{"formula": "reaction Ru(C2H5)Cp(CO)2* → Ru(C2H4)Cp(CO)2* + H* on Ru(10-15) precovered with 8.9 O per nm²", "case": "supercell area of 1.69 nm²", "xc": "RPBE//rev-vdW-DF2", "remark": "the layer has a lower arrangement that the search missed; the layer rearranges into a higher form than its reference, and a lower one may exist; the search may have missed a lower arrangement of the layer; it binds differently on the clean surface; further bonds break past the saddle", "transition-state destabilisation relative to the clean surface, both energies referenced to the gas (positive = less stable) [eV]": 1.36}